First-principles data

PBE run on PdNi3SiGe3 (Pm) finished: enthalpy of formation = -0.32 eV per atom
r2SCAN run on Ta2W3CN4 (I4/mmm) (remark: doubtful: it includes the strain energy of another functional's geometry) finished: enthalpy of formation = -0.41 eV per atom
PBE run on Ca4Fe3C5 (C2/m) finished: enthalpy of formation = 0.00 eV per atom
PBE run on Y2Cu9Co3As7 (P-6) finished: enthalpy of formation = -0.23 eV per atom
PET-MAD-S 1.6 (machine-learned potential) run on MgZrRuIn (P4mm) finished: enthalpy of formation = -0.37 eV per atom
LDA run on PbSnI4 (R-3m) finished: enthalpy of formation = -1.03 eV per atom
optB88-vdW run on ordered Sn0.5Ge0.5Sb2Se4 (Cm) (remark: doubtful: it includes the strain energy of another functional's geometry) finished: enthalpy of formation = -0.15 eV per atom
PBE+U run on Ag2Ni3VO8 (Cc) finished: enthalpy of formation = -1.15 eV per atom
MACE-MPA-0 (machine-learned potential) run on H2CdGeO4 (Pm) finished: enthalpy of formation = -1.40 eV per atom
PBE run on Cu2CdSnTe4 (I-42m) finished: enthalpy of formation = -0.22 eV per atom
PET-OMat-S (machine-learned potential) run on CoNi3Si4 (R3) finished: enthalpy of formation = -0.45 eV per atom
PBE run on InAuNiSn (P3m1) finished: enthalpy of formation = -0.21 eV per atom